First-principles data

Al3Sc (Pm-3m), Ta on Sc's site; RPBE on r2SCAN geometries (remark: not checked against measurements); solution energy (against bulk Ta and bulk Sc): 1.04 eV
7 at.% F-doped silica glass (SiOF) modeled as Si₃₆F₈O₆₈, one H2O molecule, at the minimum-energy site of one simulation cell, centre 3.23 Å from the closest atom of the guest-free glass, closest contact H···F = 2.33 Å; PBE0-D3(BJ) on r2SCAN+rVV10 geometries (remark: not checked against measurements; the glass is a bond-switching model); solution energy (from the free gas, negative if bound): -0.50 eV
Ta₂N (P3̄1m), Sn_N, energetically preferred inequivalent site, rich-limit μ set by the bulk elements or by vacancies forming spontaneously, secondary compounds excluded; RPBE on r2SCAN geometries (remark: not checked against measurements); solution energy (Ta-rich, Sn from bulk Sn): 7.05 eV; solution energy (N-rich, Sn from bulk Sn): 9.40 eV
densified amorphous SiO2, one Ar atom, at one cell's lowest site, centred 2.99 Å from the nearest atom of the undisturbed glass, closest contact Ar to O 3.03 Å; rev-vdW-DF2 on r2SCAN+rVV10 geometries (remark: not checked against measurements; the glass is a bond-switching model); solution energy (from the free gas, negative if bound): -0.05 eV
NiAl (Pm-3m), Ru on Al's site; PBEsol on r2SCAN geometries (remark: not checked against measurements); solution energy (against bulk Ru and bulk Al): 2.16 eV
WSi₂ (I4/mmm), Co_W; RPBE on r2SCAN geometries (remark: not checked against measurements; may not be converged with the cell's size; the lone guest isn't fully relaxed); solution energy (against bulk Co and bulk W): 1.43 eV
MoN (Pnma), Al_N, chemical-potential range limited by precipitation of the pure elements or by vacancies forming spontaneously, without other compounds as competing phases; r²SCAN (remark: not checked against measurements; the perfect host can distort, which makes this less sure); solution energy (Mo-rich, Al from bulk Al): 5.43 eV; solution energy (N-rich, Al from bulk Al): 6.45 eV
Rh atom inserted into amorphous HfO₂, in charge state +3, EF = (E_VBM + E_CBM)/2, averaged over the most favourable site per cell; r2SCAN+rVV10 on r2SCAN geometries (remark: not checked against measurements; a learned potential made the glass; the glass settled further in some cells); solution energy (against bulk Rh): 3.26 eV; solution energy (against a free Rh atom): -2.53 eV